First-principles data

compound & system & theory & remark & initial-state term of the N 1s XPS chemical shift, measured from the mean peak position within the amorphous Si$_3$N$_4$ layer of the model without the defect [eV] & N 1s CLS, screening part (ref. mean line inside defect-free a-Si$_3$N$_4$) [eV] \\
\hline
SiO$_2$-covered Si$_3$N$_4$ & N atom (bonded to 2 Si at 1.62 to 1.65 Å with an angle of 135°; 3.4 Å from the defect's centre; 2.6 Å into the amorphous Si3N4 from the interface) at a Si dangling bond (backed by two N and one O) with As in place of the Si (charge -1; spin moment 1 μB; 0.1 Å into the amorphous Si3N4 from the interface) in a stack & PBEsol ΔSCF on HSE06 geometries & atoms' shifts narrowly missed their lab check; one small model of the interface & -2.17 & -0.01 \\